RPBE//rev-vdW-DF2 gives the elementary step CCHCCHCO* + * → CHCCHC* + CO* on Ru(0001) (remark: not checked against measurements) a surface reaction energy ΔE, each adsorbate in its own cell of -0.72 eV.